According to HSE06, Ga2Al2P3As (Cmm2) has a shear modulus (Hill average) of 52.15 GPa, a Young's modulus (Hill average) of 129.7 GPa, a Poisson's ratio (Hill average) of 0.243, a Vickers hardness (empirical estimate) of 7.875 GPa, a longitudinal speed of sound in a polycrystal of 6.559 km/s and a transverse speed of sound in a polycrystal of 3.820 km/s. At the MACE-MPA-0 (machine-learned potential) level, In3Ir2TiZr2 (Amm2) shows a shear modulus (Hill average) of 48.60 GPa, a Young's modulus (Hill average) of 129.3 GPa, a Poisson's ratio (Hill average) of 0.330, a longitudinal speed of sound in a polycrystal of 4.334 km/s, a transverse speed of sound in a polycrystal of 2.184 km/s and an elastic Debye temperature of 270.7 K. At the SevenNet-0 (machine-learned potential) level, GaY2CaO (P4/mmm) shows a shear modulus (Hill average) of 38.05 GPa, a Young's modulus (Hill average) of 99.04 GPa, an elastic constant C11 of 161.9 GPa, an elastic constant C12 of 59.08 GPa, an elastic constant C13 of 38.28 GPa and an elastic constant C33 of 154.8 GPa. According to PET-MAD-S 1.6 (machine-learned potential), SrInP (P4/nmm) has a shear modulus (Hill average) of 24.70 GPa, a Young's modulus (Hill average) of 60.99 GPa, an elastic constant C11 of 67.22 GPa, an elastic constant C12 of 37.70 GPa, an elastic constant C13 of 11.67 GPa and an elastic constant C33 of 88.16 GPa. According to PET-OMAD-S (machine-learned potential), CsRbCd8P4Bi2 (C2/m) has a shear modulus (Hill average) of 17.31 GPa, a Young's modulus (Hill average) of 44.96 GPa, a highest zone-centre vibration of the computed cell of 280.1 cm⁻¹, an energy of mixing from RbCd4P2Bi and CsCd4P2Bi in the R-3m structure of 1.376 meV/atom, a Poisson's ratio (Hill average) of 0.299 and a longitudinal speed of sound in a polycrystal of 3.118 km/s. At the rigid-ion Morse (force field) level, LiNbO3-type TiMgO3 (R3c) shows a shear modulus (Hill average) of 103.7 GPa, a Young's modulus (Hill average) of 264.3 GPa, an elastic constant C11 of 344.7 GPa, an elastic constant C12 of 127.0 GPa, an elastic constant C13 of 119.3 GPa and an elastic constant C33 of 333.1 GPa. According to PET-MAD-S 1.6 (machine-learned potential), GaCd2LiTe4 (I-42m) has a shear modulus (Hill average) of 13.66 GPa, a Young's modulus (Hill average) of 36.00 GPa, an elastic constant C11 of 43.87 GPa, an elastic constant C12 of 25.73 GPa, an elastic constant C13 of 28.28 GPa and an elastic constant C33 of 44.28 GPa. According to PBEsol, Ga5N2P2As (Imm2) has a shear modulus (Hill average) of 59.71 GPa, a Young's modulus (Hill average) of 151.2 GPa, a Poisson's ratio (Hill average) of 0.266, a Vickers hardness (empirical estimate) of 9.017 GPa and a longitudinal speed of sound in a polycrystal of 6.033 km/s. At the MACE-MPA-0 (machine-learned potential) level, Li16Au3Cu (I4/m) shows a shear modulus (Hill average) of 10.68 GPa, a Young's modulus (Hill average) of 28.22 GPa, an elastic constant C11 of 41.65 GPa, an elastic constant C12 of 12.03 GPa, an elastic constant C13 of 22.63 GPa and an elastic constant C33 of 40.57 GPa. According to PET-OMat-S (machine-learned potential), ordered Mg2RhSn0.5Ge0.5 (P-6m2) has a shear modulus (Hill average) of 40.38 GPa, a Young's modulus (Hill average) of 104.7 GPa, an elastic constant C11 of 166.3 GPa, an elastic constant C12 of 91.83 GPa, an elastic constant C13 of 43.15 GPa and an elastic constant C33 of 114.7 GPa. According to PET-OMAD-S (machine-learned potential), ordered Sc2S0.5Te2.5 (C2/m) has a shear modulus (Hill average) of 27.64 GPa, a Young's modulus (Hill average) of 67.58 GPa, a Poisson's ratio (Hill average) of 0.222, a longitudinal speed of sound in a polycrystal of 3.793 km/s, a transverse speed of sound in a polycrystal of 2.267 km/s and an elastic Debye temperature of 251.4 K. According to PET-OMat-S (machine-learned potential), CuNi2Ru2Fe (C2) (remark: not the ground state) has a shear modulus (Hill average) of 82.20 GPa, a Young's modulus (Hill average) of 209.3 GPa, a highest zone-centre vibration of the computed cell of 263.3 cm⁻¹, an energy of mixing from Ru3Ni2Cu and Fe3Ni2Cu in the C2 structure of 44.07 meV/atom, a Poisson's ratio (Hill average) of 0.273 and a longitudinal speed of sound in a polycrystal of 5.122 km/s. At the PET-OMat-S (machine-learned potential) level, Ti4CuNi (P4/mmm) shows a shear modulus (Hill average) of 53.08 GPa, a Young's modulus (Hill average) of 139.8 GPa, an elastic constant C11 of 199.6 GPa, an elastic constant C12 of 74.77 GPa, an elastic constant C13 of 112.3 GPa and an elastic constant C33 of 150.1 GPa. According to PET-OMat-S (machine-learned potential), Zn2SrCs2S4 (C2/m) has a shear modulus (Hill average) of 14.03 GPa, a Young's modulus (Hill average) of 35.26 GPa, a Poisson's ratio (Hill average) of 0.257, a longitudinal speed of sound in a polycrystal of 3.316 km/s, a transverse speed of sound in a polycrystal of 1.897 km/s and an elastic Debye temperature of 204.3 K. According to PBEsol, CuCd2AlSe4 (I-4) has a shear modulus (Hill average) of 20.96 GPa, a Young's modulus (Hill average) of 56.48 GPa, an elastic constant C11 of 79.96 GPa, an elastic constant C12 of 53.74 GPa, an elastic constant C13 of 53.04 GPa and an elastic constant C33 of 75.99 GPa. At the MACE-MPA-0 (machine-learned potential) level, CoRuHfSc (P4mm) shows a shear modulus (Hill average) of 72.27 GPa, a Young's modulus (Hill average) of 185.8 GPa, an elastic constant C11 of 289.8 GPa, an elastic constant C12 of 81.07 GPa, an elastic constant C13 of 76.25 GPa and an elastic constant C33 of 255.0 GPa. At the PET-MAD-S 1.6+D3(BJ) (machine-learned potential) level, InSeF (C2/m) shows a shear modulus (Hill average) of 12.31 GPa, a Young's modulus (Hill average) of 32.25 GPa and a Poisson's ratio (Hill average) of 0.310. According to r2SCAN, K2RbFrBr2Cl2 (P2/m) has a shear modulus (Hill average) of 7.51 GPa, a Young's modulus (Hill average) of 19.37 GPa, an energy of mixing from FrRbK2Cl4 and FrRbK2Br4 in the P2/m structure of 4.643 meV/atom, a Poisson's ratio (Hill average) of 0.290, a longitudinal speed of sound in a polycrystal of 2.761 km/s and a transverse speed of sound in a polycrystal of 1.503 km/s. At the MACE-MPA-0 (machine-learned potential) level, SnInAg (P2/m) shows a shear modulus (Hill average) of 11.94 GPa, a Young's modulus (Hill average) of 32.85 GPa, a Poisson's ratio (Hill average) of 0.375, a longitudinal speed of sound in a polycrystal of 2.764 km/s, a transverse speed of sound in a polycrystal of 1.235 km/s and an elastic Debye temperature of 143.5 K. At the SevenNet-0 (machine-learned potential) level, Au3Pd2CuCa6 (Cmmm) shows a shear modulus (Hill average) of 18.19 GPa, a Young's modulus (Hill average) of 48.51 GPa, a highest zone-centre vibration of the computed cell of 195.2 cm⁻¹, an energy of mixing from Ca2PdAu and Ca2CuAu in the P4/mmm structure of -4.688 meV/atom, a Poisson's ratio (Hill average) of 0.334 and a longitudinal speed of sound in a polycrystal of 3.331 km/s. At the r2SCAN level, LiCdInSe3 (P1) shows a shear modulus (Hill average) of 14.78 GPa, a Young's modulus (Hill average) of 39.23 GPa, a Poisson's ratio (Hill average) of 0.327, a longitudinal speed of sound in a polycrystal of 3.457 km/s, a transverse speed of sound in a polycrystal of 1.752 km/s and an elastic Debye temperature of 194.7 K. According to PET-OMat-S (machine-learned potential), BiSc3Te2 (Immm) has a shear modulus (Hill average) of 26.60 GPa, a Young's modulus (Hill average) of 69.51 GPa, a Poisson's ratio (Hill average) of 0.306, a longitudinal speed of sound in a polycrystal of 3.884 km/s, a transverse speed of sound in a polycrystal of 2.052 km/s and an elastic Debye temperature of 229.8 K. At the MACE-MPA-0 (machine-learned potential) level, Zn8Pd6IrCo (I4/mmm) (remark: doubtful: it relaxed to a cell whose proportions differ from the given one's by over 8%) shows a shear modulus (Hill average) of 30.64 GPa, a Young's modulus (Hill average) of 85.33 GPa, a highest zone-centre vibration of the computed cell of 205.0 cm⁻¹, a Poisson's ratio (Hill average) of 0.393, a longitudinal speed of sound in a polycrystal of 4.087 km/s and a transverse speed of sound in a polycrystal of 1.718 km/s. According to PET-OMat-S (machine-learned potential), Al3Ni3PtCo (P4mm) has a shear modulus (Hill average) of 62.85 GPa, a Young's modulus (Hill average) of 168.6 GPa, an elastic constant C11 of 212.1 GPa, an elastic constant C12 of 153.0 GPa, an elastic constant C13 of 165.5 GPa and an elastic constant C33 of 201.2 GPa. According to MACE-MPA-0 (machine-learned potential), Ta3TiZrSi4 (P21) has a shear modulus (Hill average) of 102.2 GPa, a Young's modulus (Hill average) of 260.2 GPa, a highest zone-centre vibration of the computed cell of 461.8 cm⁻¹, an energy of mixing from Ti2Ta3Si4 and Zr2Ta3Si4 in the P21/c structure of 5.222 meV/atom, a Poisson's ratio (Hill average) of 0.273 and a longitudinal speed of sound in a polycrystal of 6.046 km/s. At the Stillinger-Weber (force field) level, ordered Cd0.8Zn0.2S (R3m) shows a shear modulus (Hill average) of 40.96 GPa, a Young's modulus (Hill average) of 102.5 GPa, an elastic constant C11 of 127.9 GPa, an elastic constant C12 of 40.40 GPa, an elastic constant C13 of 37.62 GPa and an elastic constant C33 of 130.3 GPa. At the PBEsol level, LuYN2 (P-3m1) shows a shear modulus (Hill average) of 138.8 GPa, a Young's modulus (Hill average) of 330.1 GPa, an elastic constant C11 of 359.2 GPa, an elastic constant C12 of 83.30 GPa and an elastic constant C13 of 86.79 GPa. According to SevenNet-0 (machine-learned potential), NiZn3Mg4O8 (P3m1) has a shear modulus (Hill average) of 38.41 GPa, a Young's modulus (Hill average) of 103.8 GPa, an elastic constant C11 of 174.5 GPa, an elastic constant C12 of 100.3 GPa, an elastic constant C13 of 86.38 GPa and an elastic constant C33 of 155.4 GPa. According to Stillinger-Weber (force field), Hg4Zn3Cd3S6Te4 (Cm) has a shear modulus (Hill average) of 24.21 GPa, a Young's modulus (Hill average) of 64.36 GPa, a highest zone-centre vibration of the computed cell of 419.8 cm⁻¹, an energy of mixing from Hg2Cd3S3Te2 and Hg2Zn3S3Te2 in the R3m structure of 5.064 meV/atom, a Poisson's ratio (Hill average) of 0.329 and a longitudinal speed of sound in a polycrystal of 3.859 km/s. At the PBEsol level, SnCdCu2Se3Te (Cm) shows a shear modulus (Hill average) of 20.69 GPa, a Young's modulus (Hill average) of 55.59 GPa and a Poisson's ratio (Hill average) of 0.343. At the SevenNet-l3i5 (machine-learned potential) level, Ga6Nb12B5C (P-31m) shows a shear modulus (Hill average) of 60.17 GPa, a Young's modulus (Hill average) of 161.8 GPa, a highest zone-centre vibration of the computed cell of 607.2 cm⁻¹, an energy of mixing from Nb2GaC and Nb2GaB in the P63/mmc structure of -3.100 meV/atom, a Poisson's ratio (Hill average) of 0.344 and a longitudinal speed of sound in a polycrystal of 5.916 km/s. According to PET-MAD-S 1.6 (machine-learned potential), Cs4SrCaMg2Bi4 (I-42m) has a shear modulus (Hill average) of 10.17 GPa, a Young's modulus (Hill average) of 25.06 GPa, a highest zone-centre vibration of the computed cell of 212.7 cm⁻¹, an energy of mixing from Cs2SrMgBi2 and Cs2CaMgBi2 in the P-4m2 structure of 0.691 meV/atom, a Poisson's ratio (Hill average) of 0.233 and a longitudinal speed of sound in a polycrystal of 2.436 km/s.